DFT results

LaMn2Ge2N (space group No. 65), -1% equibiaxial strain in (001); HSE03; volume per atom: 16.7 Å³/atom
InGaAsSb (space group No. 156); r2SCAN; lowest optical phonon frequency at Γ (imaginary shown as negative): 38.31 cm-1